Calculated properties

According to r2SCAN+rVV10, Ge2Te in P-3m1 has a V/N of 26.3 Å³ per atom.

At the r2SCAN+rVV10 level, AgHgCl4 in P21/c shows a V/N of 25.0 Å³ per atom.

At the r2SCAN+U level, LiMn5O6 in C2/m shows a V/N of 10.3 Å³ per atom.

According to DFT-r2SCAN, the Ca-La-Os compound Ca7La2Os in P-3m1 has a V/N of 41.7 Å³ per atom.